Computed values

| Compound | System | Method | Remark | Total arsenic spin population [electrons] | Total gallium spin population [electrons] | Total tin spin population [electrons] |
|---|---|---|---|---|---|---|
| cubic GaAs | Sn_Ga–v_As center, Q = +1, S = 1/2, point group ~Cs | PBEsol on HSE06 geometries | this charge is never the stable one | 0.38 | 0.53 | 0.09 |